DFT results

r2SCAN+rVV10 run on bare Cu(111), reaction Hf(OiPr)4 → C12H27HfO4* + H* (by C-H scission; Hf(OiPr)4 = tetraisopropoxohafnium) at a full inhibitor layer of aniline (bound by aniline → C6H6N* + ½ H2; 5.4 per nm²), less one molecule per cell,, 1.48 nm² cell finished: Bader charge of the reacting Cu atom at the transition state = 0.19 e, Bader charge of the reacting C atom at the transition state = -0.20 e, Bader charge of the reacting H atom at the transition state = -0.15 e